Computed values

Compound, Symmetry, System, Functional, Computed bandgap [eV], experiment
PdNb2S6, -, "sheet, +2% biaxial strain in its plane", rev-vdW-DF2, 0.00, -
Li2ZnSnSe4, I-4, +1% biaxial strain in the (001) plane, PBEsol, 1.40, "unstrained Li2ZnSnSe4 (monoclinic, Pc): band gap 2.0 eV"
Hf5Ge3, P63/mcm, -, PBEsol, 0.00, "band gap 0 eV (metallic, no gap)"
KLaNBr, R3m, "+1.6% biaxial strain in the (11-20) plane, other dimensions held", HSE06, 3.01, -